We ran HSE06 on LiAgCdSiO4 (space group I-4) and found that its calculated band-gap energy is 2.4 eV.